Simulation summary

HSE06 (partly with r2SCAN force constants) + T-matrix and Boltzmann transport gives a F interstitial in indium gallium zinc oxide (ZnInGaO4) (R3m) (ordered cell, q = -1, no phonon-electron scattering, n_def = 1e20 cm⁻³, isotropic average) (remark: the same calculation in r2SCAN missed its lab check on dopants that give free carriers; the defect's scattering is probably a little low; the real, disordered material conducts heat much less well) a lattice thermal conductivity (LTC) at T = 200 K of 34.2 W/m-K, a lattice thermal conductivity (LTC) at T = 400 K of 15.5 W/m-K and a lattice thermal conductivity (LTC) at T = 600 K of 10.1 W/m-K.
HSE06 (partly with r2SCAN force constants) + T-matrix and Boltzmann transport predicts that an As-on-Ga substitution in β-gallium oxide (C2/m) (q = +2 defects on Ga(oct) sites at 1E20/cm³, excl. free-carrier scattering, directional avg.) (remark: the same calculation in r2SCAN missed its lab check on dopants that give free carriers; the defect's scattering is probably a little low) has a lattice thermal conductivity (LTC) at T = 200 K of 24.2 W/m-K, a lattice thermal conductivity (LTC) at T = 400 K of 11.0 W/m-K and a lattice thermal conductivity (LTC) at T = 600 K of 7.28 W/m-K.
PBEsol (partly with r2SCAN force constants) + T-matrix and Boltzmann transport predicts that a K-on-C substitution in 3C-silicon carbide (q = +3, n_def = 1 × 10²⁰ cm⁻³, no scattering by free carriers) (remark: the same calculation in r2SCAN missed its lab check on dopants that give free carriers; the defect's scattering is probably a little low; may not be converged in the phonon mesh; from a small supercell, whose images affect the defect strongly) has a lattice thermal conductivity (LTC) at T = 200 K of 249 W/m-K, a lattice thermal conductivity (LTC) at T = 400 K of 152 W/m-K and a lattice thermal conductivity (LTC) at T = 600 K of 112 W/m-K.
PBEsol (partly with r2SCAN force constants) + T-matrix and Boltzmann transport gives a Zn-on-Al substitution in α-alumina (defect charge -1, conc. 1E20 cm-3, w/o free-carrier scattering, directional avg.) (remark: the same calculation in r2SCAN missed its lab check on dopants that give free carriers; the defect's scattering is probably a little low) a lattice thermal conductivity (LTC) at T = 200 K of 49.4 W/m-K, a lattice thermal conductivity (LTC) at T = 400 K of 21.4 W/m-K and a lattice thermal conductivity (LTC) at T = 600 K of 14.3 W/m-K.
r2SCAN + T-matrix and Boltzmann transport gives a Bi-on-In substitution in cubic indium phosphide (F-43m) (with 1 × 10²⁰ cm⁻³ of charge-neutral defects) (remark: this method missed its lab check) a lattice thermal conductivity (LTC) at T = 200 K of 26.4 W/m-K, a lattice thermal conductivity (LTC) at T = 400 K of 15.6 W/m-K and a lattice thermal conductivity (LTC) at T = 600 K of 11.0 W/m-K.
r2SCAN + T-matrix and Boltzmann transport predicts that interstitial O in zinc-blende GaAs (F-43m) (charge -2, no free-carrier scattering, 1e20 defects/cm³) (remark: this method missed its lab check on dopants that give free carriers; the defect's scattering is probably a little low) has a lattice thermal conductivity (LTC) at T = 200 K of 31.1 W/m-K, a lattice thermal conductivity (LTC) at T = 400 K of 18.2 W/m-K and a lattice thermal conductivity (LTC) at T = 600 K of 13.1 W/m-K.
HSE06 (partly with r2SCAN force constants) + T-matrix and Boltzmann transport gives a Sb-on-Al substitution in wurtzite aluminum nitride (defect charge +2, conc. 1E20 cm-3, w/o free-carrier scattering, directional avg.) (remark: the same calculation in r2SCAN missed its lab check on dopants that give free carriers; the defect's scattering is probably a little low) a lattice thermal conductivity (LTC) at T = 200 K of 173 W/m-K, a lattice thermal conductivity (LTC) at T = 400 K of 102 W/m-K and a lattice thermal conductivity (LTC) at T = 600 K of 74.5 W/m-K.
r2SCAN + T-matrix and Boltzmann transport gives a Sn-on-P substitution in zinc-blende aluminum phosphide (F-43m) (q = -1, n_def = 1 × 10²⁰ cm⁻³, no scattering by free carriers) (remark: this method missed its lab check on dopants that give free carriers; the defect's scattering is probably a little low) a lattice thermal conductivity (LTC) at T = 200 K of 58.4 W/m-K, a lattice thermal conductivity (LTC) at T = 400 K of 34.5 W/m-K and a lattice thermal conductivity (LTC) at T = 600 K of 24.9 W/m-K.
r2SCAN + T-matrix and Boltzmann transport gives a Ta-on-B substitution in cubic boron nitride (neutral defect with 2 unpaired electrons, concentration 1 × 10²⁰ cm⁻³) (remark: this method missed its lab check; leaves out scattering by the defect's spin or reorientation) a lattice thermal conductivity (LTC) at T = 200 K of 269 W/m-K, a lattice thermal conductivity (LTC) at T = 400 K of 255 W/m-K and a lattice thermal conductivity (LTC) at T = 600 K of 226 W/m-K.
r2SCAN + T-matrix and Boltzmann transport gives a substitutional Al dopant in diamond-cubic germanium (q = -1, n_def = 1 × 10²⁰ cm⁻³, no scattering by free carriers) (remark: this method missed its lab check on dopants that give free carriers) a lattice thermal conductivity (LTC) at T = 200 K of 76.1 W/m-K, a lattice thermal conductivity (LTC) at T = 400 K of 38.6 W/m-K and a lattice thermal conductivity (LTC) at T = 600 K of 25.6 W/m-K.
HSE06 (partly with r2SCAN force constants) + T-matrix and Boltzmann transport predicts that a C-on-O substitution in magnesium oxide (MgO) (Fm-3m) (q = +4, C relaxed into a vacancy–C_i-like complex, phonon–electron scattering omitted, n_def = 1 × 10^20 cm^-3) (remark: the same calculation in r2SCAN missed its lab check on dopants that give free carriers; the defect's scattering is probably a little low) has a lattice thermal conductivity (LTC) at T = 200 K of 45.6 W/m-K, a lattice thermal conductivity (LTC) at T = 400 K of 26.3 W/m-K and a lattice thermal conductivity (LTC) at T = 600 K of 18.5 W/m-K.
PBEsol (partly with r2SCAN force constants) + T-matrix and Boltzmann transport gives a Fe interstitial in bixbyite indium oxide (Ia-3) (1 × 10^20 defects per cm^3, each with charge +3 and 5 unpaired electrons, no phonon scattering by free carriers) (remark: the same calculation in r2SCAN missed its lab check on dopants that give free carriers; the defect's scattering is probably a little low; leaves out scattering by the defect's spin or reorientation; rough, as an atom is too loosely held to be harmonic) a lattice thermal conductivity (LTC) at T = 200 K of 7.33 W/m-K, a lattice thermal conductivity (LTC) at T = 400 K of 5.00 W/m-K and a lattice thermal conductivity (LTC) at T = 600 K of 3.95 W/m-K.
PBEsol (partly with r2SCAN force constants) + T-matrix and Boltzmann transport gives interstitial Ag in diamond cubic Si (Fd-3m) (charge +1, no free-carrier scattering, 1e20 defects/cm³) (remark: the same calculation in r2SCAN missed its lab check on dopants that give free carriers) a lattice thermal conductivity (LTC) at T = 200 K of 72.9 W/m-K, a lattice thermal conductivity (LTC) at T = 400 K of 42.9 W/m-K and a lattice thermal conductivity (LTC) at T = 600 K of 31.0 W/m-K.
HSE06 (partly with r2SCAN force constants) + T-matrix and Boltzmann transport gives a substitutional As dopant in cubic diamond (carbon) (q = +1, n_def = 1 × 10²⁰ cm⁻³, no scattering by free carriers) (remark: the same calculation in r2SCAN missed its lab check on dopants that give free carriers; from a small supercell, whose images affect the defect strongly) a lattice thermal conductivity (LTC) at T = 200 K of 1030 W/m-K, a lattice thermal conductivity (LTC) at T = 400 K of 566 W/m-K and a lattice thermal conductivity (LTC) at T = 600 K of 491 W/m-K.
HSE06 (partly with r2SCAN force constants) + T-matrix and Boltzmann transport predicts that a Li interstitial in zincite (zinc oxide) (defect charge +1, conc. 1E20 cm-3, w/o free-carrier scattering, directional avg.) (remark: the same calculation in r2SCAN missed its lab check on dopants that give free carriers; the defect's scattering is probably a little low) has a lattice thermal conductivity (LTC) at T = 200 K of 67.0 W/m-K, a lattice thermal conductivity (LTC) at T = 400 K of 30.7 W/m-K and a lattice thermal conductivity (LTC) at T = 600 K of 19.4 W/m-K.
r2SCAN + T-matrix and Boltzmann transport gives a Hf-on-Ga substitution in α-gallium nitride (defect charge +1, conc. 1E20 cm-3, w/o free-carrier scattering, directional avg.) (remark: this method missed its lab check on dopants that give free carriers; the defect's scattering is probably a little low) a lattice thermal conductivity (LTC) at T = 200 K of 144 W/m-K, a lattice thermal conductivity (LTC) at T = 400 K of 85.8 W/m-K and a lattice thermal conductivity (LTC) at T = 600 K of 63.3 W/m-K.
PBEsol (partly with r2SCAN force constants) + T-matrix and Boltzmann transport predicts that a Sn-on-Zr substitution in monoclinic zirconia (defect charge q = 0, n_def = 1 × 10^20 cm^-3, orientation-averaged) (remark: the same calculation in r2SCAN missed its lab check; the host's anharmonic force constants fit less well than usual) has a lattice thermal conductivity (LTC) at T = 200 K of 15.9 W/m-K, a lattice thermal conductivity (LTC) at T = 400 K of 7.58 W/m-K and a lattice thermal conductivity (LTC) at T = 600 K of 5.24 W/m-K.